Calculated properties

The (11-20) face of In2AsSb (P3m1, No. 156) (slab thickness = 4.5 Å) was studied in LDA, where its electron affinity (EA) equals 3.86 eV.
Within PBEsol, a neutral Li vacancy in Li2FeCl4 (Cmmm) (28-atom cell, from the pure elements) is found to have an E_f of 2.23 eV.
Within optB88-vdW, Hf_Nb (site 2 of 2) in TaNb2CN2 (Imm2, No. 44) (+1.5% biaxial strain in the (001) plane (indexed on the ordered cell), 10% Hf doping) is found to have a DOS within ~0.4 eV of EF of 0.362 states/eV per atom.
Within PBE, Pb_Re in Ti2ReB2 (P4/mbm, No. 127) (1 of 6 replaced) is found to have a DOS within ~0.4 eV of EF of 0.304 states/eV per atom.
Au2PTe3I2 (Pm, No. 6) was studied in PET-OMat-S (machine-learned potential), where its volume per atom equals 30.3 Å^3/atom.
Within PBE, As substituting for Ge in Si2CGe (R3m) (1 in 7) is found to have a lattice constant a of 3.451 angstrom, a c-axis length of 17.87 angstrom, an average bond length at the dopant site (4 nearest neighbors) of 2.344 angstrom and an atomic volume change ΔΩ/Ω0 of 0.580 %.
Within PBEsol, Cd4S2SeTe (P3m1, No. 156) is found to have a lattice constant a of 4.266 angstrom and a c-axis length of 14.02 angstrom.
Within PBE, the (10-10) face of wurtzite boron nitride (slab thickness = 11.1 Å) is found to have a surface formation energy of 1.93 J/m^2.